Simulation summary

Crystal  Symmetry  System  Functional  Remark  Result
wolframite-type magnesium tungstate  -  rhodium-for-tungsten substitution (Rh_W), 1 of 8 replaced  r2SCAN+rVV10  -  total magnetization of the cell 3 μ_B; maximum local spin moment 1.049 μ_B
Rb2LiInF6  Fm-3m  Sr substituting for Rb, 1 in 8  DFT-LDA  doubtful  total magnetization of the cell 0.000 μ_B; maximum local spin moment 0.000 μ_B
FeBa2Ge2O7  #113  aluminum-for-germanium substitution (Al_Ge), 1 of 8 replaced  GGA-PBEsol  -  total magnetization of the cell 17 μ_B; maximum local spin moment 3.413 μ_B
VRb2As2  #72  chromium-for-vanadium substitution (Cr_V), 1 of 6 replaced  r2SCAN+rVV10  -  total magnetization of the cell 7 μ_B; maximum local spin moment 2.740 μ_B
AmSb (americium antimonide)  #166  cadmium-for-antimony substitution (Cd_Sb), 1 of 14 replaced  GGA-PBEsol  -  total magnetization of the cell 0.000 μ_B; maximum local spin moment 6.259 μ_B
SrBa2SeO6  #225  bromine-for-oxygen substitution (Br_O), 1 of 24 replaced  r²SCAN  -  total magnetization of the cell 1 μ_B; maximum local spin moment 0.155 μ_B
AgAlTe2 (silver aluminum telluride)  #122  iron-for-aluminum substitution (Fe_Al), 1 of 8 replaced  WC  -  total magnetization of the cell 5 μ_B; maximum local spin moment 3.561 μ_B
Ga3N2P  #8  silicon-for-nitrogen substitution (Si_N) (site 3 of 4), 1 of 12 replaced  GGA-PBEsol  doubtful  total magnetization of the cell 0.290 μ_B; maximum local spin moment 0.054 μ_B
CdSnO3 (cadmium metastannate)  #11  indium-for-tin substitution (In_Sn), 1 of 6 replaced  r²SCAN  -  total magnetization of the cell 1 μ_B; maximum local spin moment 0.190 μ_B
MoNb2ZrS8  #156  bismuth-for-niobium substitution (Bi_Nb) (site 1 of 2), 1 of 6 replaced  rVV10  doubtful  total magnetization of the cell 1.62 μ_B
Pb2ZrTiO6  Cm  N substituting for O (next to 2 Zr), 1 in 18  AM05  -  total magnetization of the cell 1 μ_B; maximum local spin moment 0.714 μ_B
chalcopyrite magnesium silicon phosphide  -  rhenium-for-magnesium substitution (Re_Mg), doped with 6.25% rhenium  HSE  -  total magnetization of the cell 1 μ_B; maximum local spin moment 0.512 μ_B